DFT results

formula; symmetry; system; theory; surface energy σ [J m-2]
InRuZr₆; R3̄, No. 148; (101̄0) face, 4.7 Å film; MACE-MPA-0 (machine-learned potential); 1.29
CoBa₂N₂; I4/mmm, No. 139; (001) face, 19.0 Å film; SevenNet-0 (machine-learned potential); 0.18